First-principles data

[r2SCAN+rVV10] fluorinated bixbyite In₂O₃(111) with 3.4 F/nm², ligand transfer F* + HI → I* + HF, which hands I to a top In atom (originally bonded to 3 O and 3 F), 1.78 nm² cell: iodine-indium distance in the transition-state geometry, for the bond that forms = 3.25 Å, hydrogen-fluorine distance in the transition-state geometry, for the bond that forms = 1.33 Å, H-I separation at the saddle point (bond broken in the reaction) = 1.74 Å, F-In separation at the saddle point (bond broken in the reaction) = 2.91 Å, lower bound for the TS imaginary mode (magnitude) = 150 cm-1